When Pd2TeSeS2 in P1 (P1 order with 44% unlike pairs) is calculated with TM (remark: doubtful: it includes the strain energy of another functional's geometry), the energy relative to the P21 order is -9.215 meV/atom.